{"compound": "hydroxylated α-cristobalite SiO2(101) (4.9 OH/nm², single silanols)", "system": "etch step (*O)3Si(CF3) + H2O(g) → (*O)2Si(CF3)(OH) + *OH (H2O breaking the Si-O back bond), 1.63 nm² cell", "method": "HSE06-D3(BJ)//r2SCAN+rVV10", "remark": "r2SCAN+rVV10 missed its lab check on barriers; a higher saddle may lie on the way", "activation barrier (from the adsorbed state) [eV]": 1.52, "transition-state energy (relative to the separated reactants) [eV]": 0.98, "reverse barrier [eV]": 0.94}
{"compound": "Si(100)-(2×1) with H-Si-Si-H surface dimers (one H per dimer atom)", "system": "reaction Si-H* + SiH2I2 → Si-SiH2I* + HI, 1.18 nm² cell", "method": "rev-vdW-DF2//r2SCAN+rVV10", "remark": "r2SCAN+rVV10 missed its lab check on barriers; other bonds change too; the saddle may be that of another motion", "activation barrier (from the adsorbed state) [eV]": 1.46, "transition-state energy (relative to the separated reactants) [eV]": 1.08, "largest barrier from a minimum on the path itself [eV]": 1.63}